First-principles data

Task: estimate the HSE06 (relaxed in HSE06) result for oxygen vacancy in amorphous mixed Ga–Zn oxide, metal ratio Ga:Zn = 2:1 (N = 168 atoms, sample 2) (remark: a learned potential made the glass; not checked against measurements).
Answer: activation energy for long-range migration out of the deepest trap site, charge +2 1.70 eV

Task: estimate the r²SCAN result for an O vacancy in amorphous In-Ga-Zn oxide (In:Ga:Zn = 1:3:2) (168-atom sample no. 1) (remark: a learned potential made the glass; not checked against measurements; corrected for the glass's own relaxation).
Answer: activation energy for long-range migration out of the deepest trap site, charge +2 1.56 eV

Task: estimate the r²SCAN result for oxygen vacancy in amorphous InGaZnO4 (cooling rate 3 K/ps) (N = 168 atoms, sample 6) (remark: a learned potential made the glass; not checked against measurements).
Answer: activation energy for long-range migration out of the deepest trap site, charge +2 1.37 eV

Q: What does DD-PBE0 give for interstitial H in amorphous In-Ga-Zn oxide (In:Ga:Zn = 2:1:2) (161-atom sample no. 6) (remark: a learned potential made the glass; the activation energy is too high, to judge by measurements)?
A: The activation energy for long-range migration out of the deepest trap site, charge +1 is 1.46 eV.

Q: What does DD-PBE0 give for vacant O site in amorphous In–Ga–Zn oxide (In:Ga:Zn = 3:2:1) (N = 174 atoms, sample 6) (remark: a learned potential made the glass; not checked against measurements)?
A: The activation energy for long-range migration out of the deepest trap site, charge +2 is 1.51 eV.

Task: estimate the DD-PBE0 result for hydrogen interstitial (H_i) in amorphous In-Zn oxide with In:Zn = 1:2 (N = 156 atoms, sample 1) (remark: a learned potential made the glass; the activation energy is too high, to judge by measurements).
Answer: activation energy for long-range migration out of the deepest trap site, charge +1 1.23 eV

Task: estimate the HSE result for hydrogen interstitial (H_i) in amorphous In-Zn oxide with In:Zn = 5:1 (N = 174 atoms, sample 4) (remark: a learned potential made the glass; the activation energy is too high, to judge by measurements).
Answer: activation energy for long-range migration out of the deepest trap site, charge +1 1.51 eV

Q: What does DD-PBE0 give for an O vacancy in amorphous In-Zn oxide (In:Zn = 1:3) (153-atom sample no. 3) (remark: a learned potential made the glass; not checked against measurements; the highest saddle's energy is only estimated)?
A: The activation energy for long-range migration out of the deepest trap site, charge +2 is 1.68 eV.

Task: estimate the r²SCAN result for oxygen vacancy in amorphous mixed In–Ga oxide, metal ratio In:Ga = 2:1 (N = 180 atoms, sample 3) (remark: a learned potential made the glass; not checked against measurements).
Answer: activation energy for long-range migration out of the deepest trap site, charge +2 1.10 eV

Task: estimate the r²SCAN result for amorphous In2O3 with an O vacancy (N = 180 atoms, sample 5) (remark: a learned potential made the glass; not checked against measurements).
Answer: activation energy for long-range migration out of the deepest trap site, charge +2 1.14 eV

Task: estimate the HSE result for an O vacancy in amorphous In-Zn oxide (In:Zn = 1:5) (150-atom sample no. 1) (remark: a learned potential made the glass; not checked against measurements; corrected for the glass's own relaxation).
Answer: activation energy for long-range migration out of the deepest trap site, charge +2 1.15 eV

Task: estimate the DD-PBE0 result for H at an interstitial site in amorphous In-Ga-Zn oxide (In:Ga:Zn = 2:1:3 at. ratio) (N = 162 atoms, sample 4) (remark: a learned potential made the glass; the activation energy is too high, to judge by measurements; the highest saddle's energy is only estimated).
Answer: activation energy for long-range migration out of the deepest trap site, charge +1 1.33 eV

Q: What does HSE give for interstitial H in amorphous In-Ga-Zn oxide (In:Ga:Zn = 1:2:1) (171-atom sample no. 3) (remark: a learned potential made the glass; the activation energy is too high, to judge by measurements)?
A: The activation energy for long-range migration out of the deepest trap site, charge +1 is 1.41 eV.

Task: estimate the HSE06 (relaxed in HSE06) result for oxygen vacancy in amorphous mixed In–Zn oxide, metal ratio In:Zn = 2:1 (N = 168 atoms, sample 5) (remark: a learned potential made the glass; not checked against measurements; corrected for the glass's own relaxation).
Answer: activation energy for long-range migration out of the deepest trap site, charge +2 1.08 eV

Task: estimate the r²SCAN result for vacant O site in amorphous In–Ga–Zn oxide (In:Ga:Zn = 1:1:4) (N = 156 atoms, sample 1) (remark: a learned potential made the glass; not checked against measurements).
Answer: activation energy for long-range migration out of the deepest trap site, charge +2 1.55 eV

Q: What does HISS give for oxygen vacancy in amorphous mixed In–Ga oxide, metal ratio In:Ga = 1:2 (N = 180 atoms, sample 6) (remark: a learned potential made the glass; not checked against measurements; the highest saddle's energy is only estimated; corrected for the glass's own relaxation)?
A: The activation energy for long-range migration out of the deepest trap site, charge +2 is 1.86 eV.

Task: estimate the r²SCAN result for interstitial H in amorphous In-Ga-Zn oxide (In:Ga:Zn = 4:2:3) (168-atom sample no. 4) (remark: a learned potential made the glass; the activation energy is too high, to judge by measurements).
Answer: activation energy for long-range migration out of the deepest trap site, charge +1 1.63 eV

Q: What does HISS give for amorphous Ga2O3 with an O vacancy (N = 180 atoms, sample 7) (remark: a learned potential made the glass; not checked against measurements; corrected for the glass's own relaxation)?
A: The activation energy for long-range migration out of the deepest trap site, charge +2 is 2.08 eV.

Q: What does r²SCAN give for H at an interstitial site in amorphous In-Ga-Zn oxide (In:Ga:Zn = 2:2:1 at. ratio) (N = 168 atoms, sample 7) (remark: a learned potential made the glass; the activation energy is too high, to judge by measurements)?
A: The activation energy for long-range migration out of the deepest trap site, charge +1 is 1.31 eV.

Q: What does HISS give for oxygen vacancy in amorphous mixed Ga–Zn oxide, metal ratio Ga:Zn = 5:1 (N = 174 atoms, sample 1) (remark: a learned potential made the glass; not checked against measurements; corrected for the glass's own relaxation; a lower path may be missing)?
A: The activation energy for long-range migration out of the deepest trap site, charge +2 is 2.18 eV.

Q: What does r²SCAN give for H at an interstitial site in amorphous In-Ga-Zn oxide (In:Ga:Zn = 2:3:1 at. ratio) (N = 174 atoms, sample 5) (remark: a learned potential made the glass; the activation energy is too high, to judge by measurements)?
A: The activation energy for long-range migration out of the deepest trap site, charge +1 is 1.61 eV.

Task: estimate the r²SCAN result for an O vacancy in amorphous Ga-Zn oxide (Ga:Zn = 1:1) (162-atom sample no. 2) (remark: a learned potential made the glass; not checked against measurements; corrected for the glass's own relaxation).
Answer: activation energy for long-range migration out of the deepest trap site, charge +2 1.74 eV

Task: estimate the DD-PBE0 result for H at an interstitial site in amorphous In-Ga-Zn oxide (In:Ga:Zn = 5:1:6 at. ratio) (N = 162 atoms, sample 1) (remark: a learned potential made the glass; the activation energy is too high, to judge by measurements).
Answer: activation energy for long-range migration out of the deepest trap site, charge +1 1.17 eV

Q: What does HSE06 (relaxed in HSE06) give for vacant O site in amorphous In–Ga–Zn oxide (In:Ga:Zn = 1:4:1) (N = 174 atoms, sample 4) (remark: a learned potential made the glass; not checked against measurements)?
A: The activation energy for long-range migration out of the deepest trap site, charge +2 is 1.13 eV.

Q: What does HSE06 (relaxed in HSE06) give for hydrogen interstitial (H_i) in amorphous Ga-Zn oxide with Ga:Zn = 1:5 (N = 150 atoms, sample 3) (remark: a learned potential made the glass; the activation energy is too high, to judge by measurements)?
A: The activation energy for long-range migration out of the deepest trap site, charge +1 is 1.02 eV.

Task: estimate the HSE06 (relaxed in HSE06) result for interstitial H in amorphous In-Ga-Zn oxide (In:Ga:Zn = 3:1:2) (168-atom sample no. 7) (remark: a learned potential made the glass; the activation energy is too high, to judge by measurements).
Answer: activation energy for long-range migration out of the deepest trap site, charge +1 1.46 eV

Q: What does HISS give for vacant O site in amorphous In–Ga–Zn oxide (In:Ga:Zn = 1:1:2) (N = 162 atoms, sample 7) (remark: a learned potential made the glass; not checked against measurements; corrected for the glass's own relaxation)?
A: The activation energy for long-range migration out of the deepest trap site, charge +2 is 1.44 eV.

Q: What does DD-PBE0 give for hydrogen interstitial (H_i) in amorphous In-Zn oxide with In:Zn = 1:1 (N = 162 atoms, sample 6) (remark: a learned potential made the glass; the activation energy is too high, to judge by measurements; the highest saddle's energy is only estimated)?
A: The activation energy for long-range migration out of the deepest trap site, charge +1 is 1.16 eV.